First-principles data

| crystal | method | remark | harmonic heat capacity (500 K) [J/(g K)] | harmonic heat capacity (600 K) [J/(g K)] |
|---|---|---|---|---|
| amorphous Mo₀.₇₇Co₀.₂₃ alloy | r2SCAN | a learned potential made the glass; some cells are partly ordered | 0.279 | 0.281 |